Benchmark for AsI3 (R-3)

### Lattice constant a
| source | value | notes |
|---|---|---|
| experiment | 7.248 Å | rhombohedral |
| HSE06 hybrid DFT | 7.553 Å | calculated |
| r2SCAN+D3(BJ) | 7.193 Å | calculated |
| HSE06+D3 | 7.036 Å | calculated |
| r2SCAN-L | 7.337 Å | calculated |
| r2SCAN meta-GGA | 7.349 Å | calculated |
| LAK | 7.381 Å | calculated |
| PBE0 | 7.57 Å | calculated |
| r2SCAN+D3 | 7.205 Å | calculated |
| BEEF-vdW | 7.619 Å | calculated |
| r2SCAN0 | 7.412 Å | calculated |
| MS2 | 7.324 Å | calculated |
| HSEsol | 7.176 Å | calculated |
| r2SCAN+rVV10 | 7.156 Å | calculated |
| PBE+D3(BJ) | 7.081 Å | calculated |